Computed values

Q: What does HSE06 hybrid DFT give for a magnesium vacancy defect next to lithium replacing magnesium in periclase (magnesium monoxide) (charge -1, spin 1, about C2v symmetry, nucleus: Mg with 6 O at 2.03 to 2.15 Å, 2.1 Å from the atom with the most spin, mean of 2 alike)?
A: The quadrupole coupling eQVzz/h of ²⁵Mg is -2.41 MHz, the field-gradient asymmetry η is 0.43, the net spin on the atom (in its Voronoi cell) is -0.005 electrons, the net s spin on the atom (in its PAW sphere) is -0.001 electrons, the net p spin on the atom (in its PAW sphere) is -0.002 electrons and the net d spin on the atom (in its PAW sphere) is -0.001 electrons.